Simulation summary

Formula	Symmetry	Case	Theory	Calculated band gap [eV]
Sn3Ag2PtNa3	P-62m	ISPIN = 1	DFT-r2SCAN	0.0
Cs7SbTe2	Cmc2_1	-	DFT-HSE06	0.5
Ag2Hg2NiF18	P-3	-	DFT-HSE06	3.1
BeCdSe2	Cc	-	r2SCAN+rVV10	2.4
NaLaO4	I4_1/amd	-	DFT-HSE06	5.1
Al3NiSi2O10	Pca2_1	-	DFT-HSE06	2.4
ZrHfF8	C2	-	DFT-HSE06	7.3
Mo6AcLiSe6S2	P1	-	DFT-HSE06	1.4